Computed values

PBEsol gives Cd$_{3}$Hg$_{2}$Zn$_{3}$S$_{8}$ [P3m1] (-1% biaxial strain in the (0001) plane) a volume of 22.4 Å³ per atom.
r2SCAN gives Na3LiH4Se4 [P1] a density of 2.364 g/cm³, a mean distance to the nearest neighbour of 1.922 Å, a lattice constant a of 6.189 Å, a lattice constant b of 6.228 Å, a lattice constant c of 8.175 Å and a mean distance from Li to its 12 nearest neighbours of 3.220 Å.
HSE06 gives Au$_{2}$InBS$_{4}$ [I-4] a computed smallest direct gap of 1.309 eV.
r2SCAN predicts that LiTaTe$_{2}$ [P6$_{3}$/mmc] has a hole mass (harmonic mean over directions) of 0.794 m_e.
r2SCAN predicts that Ag$_{4}$TiS$_{4}$ [I-42m] has a computed smallest direct gap of 1.773 eV.
PET-MAD-S 1.6 (machine-learned potential) predicts that PtRh2Ga [Cmmm] has a bulk modulus of 229 GPa.
M05-2X predicts that ordered Sc$_{0.75}$Al$_{0.25}$N [Cmmm] (-1% biaxial strain in the (001) plane) has a computed smallest direct gap of 4.087 eV.
r2SCAN predicts that HfRh2Pd [P4/mmm] has a resistivity from phonons at 300 K (in the basal plane) of 13.36 μΩ cm, a resistivity from phonons at 300 K (along c) of 13.48 μΩ cm, an electron-phonon coupling constant λ of 0.328 and an electrons' mean free path at 300 K of 7.498 nm.
r2SCAN predicts that ScHfIrAg [F-43m] (on the lattice of ScHfIrRh) has a computed band gap of 0.00 eV.
OFR2 predicts that Ti$_{2}$MoNbC$_{4}$ [P4mm] has a volume of 10.4 Å³ per atom.
HSEsol predicts that C$_{2}$HgN$_{2}$ [I-42d] (at 1.5 GPa) has a computed band gap of 5.86 eV.
r2SCAN gives YGaH$_{6}$ [R-3m] (+2% biaxial strain in the (0001) plane) a density of states within about 0.2 eV of the Fermi level of 0.064 states/eV per atom, an energy relative to the unstrained cell of 3.599 meV/atom and a mean in-plane stress, positive in tension of 3.265 GPa.